{"compound": "A15 AuNb₃", "method": "DFT-HSE06", "remark": "without LO-TO splitting", "highest phonon wavenumber at q = 0 (without LO–TO splitting) [1/cm]": 161}
{"compound": "triclinic BiTlLi₂I₄Br₂", "space_group": "P1, no. 1", "method": "PBEsol+D3(BJ)", "cell volume per atom [Å3/atom]": 33.6}
{"compound": "rhombohedral TlBa₂RbI₆", "space_group": "R3, no. 146", "method": "DFT-HSE06", "cell volume per atom [Å3/atom]": 54.5}
{"compound": "monoclinic ScYC", "space_group": "P2/m, no. 10", "system": "+0.8% uniaxial deformation along [010]", "method": "AM05", "electronic density of states near the Fermi level (within about 0.2 eV) [states/eV per atom]": 0.918, "energy relative to the unstrained structure [meV/atom]": 0.590, "longitudinal stress in uniaxial tension (+) or compression (−) [GPa]": 1.113}
{"compound": "orthorhombic CdCu₂SiS₂Se₂", "space_group": "Fmm2, no. 42", "system": "at 1 GPa", "method": "DFT-HSE06", "remark": "without LO-TO splitting", "highest phonon wavenumber at q = 0 (without LO–TO splitting) [1/cm]": 487}
{"compound": "rhombohedral CdSrS₂O₈", "space_group": "R3̄, no. 148", "method": "DFT-PBEsol", "remark": "doubtful", "direction-averaged hole mass m_h (harmonic mean) [m_0]": 3.020}
{"compound": "KCaSb", "space_group": "P63/mmc", "system": "on the lattice of KSrSb", "method": "DFT-r2SCAN", "avg. NN distance r_NN [Å]": 3.447, "average nearest-neighbor distance at the 11-coordinate Ca site [Å]": 3.657}
{"compound": "CdTa2O6", "space_group": "C2/m", "method": "MACE-MPA-0 (machine-learned potential)", "formation energy [eV/atom]": -2.65}
{"compound": "CsCl-type LaCd", "space_group": "Pm-3m", "method": "DFT-PBEsol", "remark": "without LO-TO splitting", "highest phonon wavenumber at q = 0 (without LO–TO splitting) [1/cm]": 102}
{"compound": "rhombohedral Sn₂Pd₃S₂", "space_group": "R3̄m, no. 166", "method": "SG4", "electronic density of states near the Fermi level (within about 0.2 eV) [states/eV per atom]": 0.468}
{"compound": "monoclinic In₂ScAlN₄", "space_group": "Cm, no. 8", "method": "DFT-PBEsol", "average electron effective mass [m_0]": 0.19}
{"compound": "tetragonal GaIn₂N₃", "space_group": "I4̄m2, no. 119", "method": "PET-OMat-S (machine-learned potential)", "cell volume per atom [Å3/atom]": 14.6}
{"compound": "tetragonal GaNiLa₂", "space_group": "P4/mmm, no. 123", "method": "MACE-MPA-0 (machine-learned potential)", "formation energy [eV/atom]": -0.39}
{"compound": "zinc oxide (ZnO)", "system": "[11̄00], [112̄0] shear strain component = +5.4%", "method": "PBEsol on HSE06 bands + SOC", "one-third of the trace of the electron mobility tensor at 300 K [cm²/(V s)]": 337.6, "experiment": "unstrained ZnO (wurtzite, P63mc): electron mobility 205 cm²/(V s) (highest observed; often 100-150)"}
{"compound": "cubic Cu₄AgTi", "space_group": "F4̄3m, no. 216", "method": "r²SCAN-L", "electronic density of states near the Fermi level (within about 0.2 eV) [states/eV per atom]": 0.689}
{"compound": "hexagonal gallium phosphide", "method": "r²SCAN50", "remark": "doubtful: it includes the strain energy of another functional's geometry", "energy relative to zinc blende [meV/atom]": 21.16}
{"compound": "CdGe2ZnO4", "space_group": "Pm", "method": "DFT-PBEsol", "formation energy [eV/atom]": -1.21}
{"compound": "trigonal La₂Ag₂SiZn", "space_group": "P3m1, no. 156", "method": "PET-OMat-S (machine-learned potential)", "bulk modulus K [GPa]": 62}
{"compound": "tetragonal AlGa₅Ag₂", "space_group": "I4/mmm, no. 139", "method": "r²SCAN+SOC", "formation energy [eV/atom]": 0.13}
{"compound": "rhombohedral AlGaIn₃As₅", "space_group": "R3m, no. 160", "method": "r²SCAN+rVV10", "calculated band gap [eV]": 0.27}
{"compound": "Ga2Al2PSb2As", "space_group": "C2", "method": "r²SCAN-L", "formation energy [eV/atom]": -0.38}
{"compound": "trigonal InSrP", "space_group": "P3m1, no. 156", "method": "WC", "remark": "without LO-TO splitting", "highest phonon wavenumber at q = 0 (without LO–TO splitting) [1/cm]": 243}
{"compound": "rhombohedral rubidium hafnium chloride (Rb₂HfCl₆)", "space_group": "R3̄, no. 148", "method": "r²SCAN+D3(BJ)-ATM", "formation energy [eV/atom]": -2.35}
{"compound": "orthorhombic Al₃InP₃Sb", "space_group": "Pmm2, no. 25", "method": "DFT-r2SCAN", "cell volume per atom [Å3/atom]": 23.8}
{"compound": "trigonal Fe₅Ge", "space_group": "P3̄m1, no. 164", "method": "WC", "magnetic moment per atom [μB/atom]": 1.82}
{"compound": "Mg2LaCdP3", "space_group": "P63/mmc", "method": "DFT-PBEsol", "c13 [GPa]": 32.98, "c33 [GPa]": 103.4, "c44 [GPa]": 25.40, "Poisson's ratio (Voigt–Reuss–Hill average)": 0.279, "aggregate compressional wave velocity V_P [km s⁻¹]": 5.266, "speed of sound (shear waves, polycrystal) [km s⁻¹]": 2.914}
{"compound": "matlockite-type BaFCl", "space_group": "P4/nmm", "system": "+1.2% shear strain between [001] and [110]", "method": "DFT-r2SCAN", "calculated band gap [eV]": 5.94}
{"compound": "orthorhombic Co₂LuLaSi₂", "space_group": "Imma, no. 74", "system": "+2.4% uniaxial deformation along [100]", "method": "PET-OMat-S (machine-learned potential)", "remark": "doubtful: it relaxed to a cell whose proportions differ from the given one's by over 8%; without LO-TO splitting", "highest phonon wavenumber at q = 0 (without LO–TO splitting) [1/cm]": 352}
{"compound": "cubic ZnMoTiHf", "space_group": "F4̄3m, no. 216", "method": "DFT-HSE06", "electronic density of states near the Fermi level (within about 0.2 eV) [states/eV per atom]": 0.720, "Fermi-surface average of v_F [10⁵ m/s]": 4.058, "Voigt–Reuss–Hill shear modulus [GPa]": 43.64, "Hill Young's modulus E_H [GPa]": 119.3, "c11 [GPa]": 203.6, "c12 [GPa]": 122.6}
{"compound": "orthorhombic Ta₂ZrC", "space_group": "Cmmm, no. 65", "system": "biaxial ε_∥ = +2%, (001) plane", "method": "DFT-HSE06", "cell volume per atom [Å3/atom]": 16.7}
{"compound": "rhombohedral PbSrS₂", "space_group": "R3̄m, no. 166", "method": "PET-OMat-S (machine-learned potential)", "lowest zone-center optical phonon frequency (negative if imaginary) [1/cm]": 52.75}
{"compound": "tetragonal Zn₄Co₃Rh", "space_group": "P4/mmm, no. 123", "method": "PET-OMat-S (machine-learned potential)", "bulk modulus K [GPa]": 152}